Formula & Symmetry & Functional & Remark & Formation energy referenced to the I4/mmm phases of MgHfSb and MgHfAs [meV atom⁻¹] \\
\hline
ordered MgHfSb0.75As0.25 & Amm2, No. 38 & BLYP & doubtful: it includes the strain energy of another functional's geometry & 12.39 \\